formula  symmetry  case  functional  birefringence value (Δn) at λ = 1550 nm  shortest phase-matched second-harmonic wavelength [nm]
NaSiPS  I212121  wavelength: 1550  crystal optics for second-harmonic generation (r2SCAN's bands, shifted to HSE06's gap)  0.030  1163
ordered ZnTe0.5Se0.5  I-42d  wavelength: 1550  crystal optics for second-harmonic generation (r2SCAN+rVV10's bands, shifted to HSE06's gap)  0.012  2454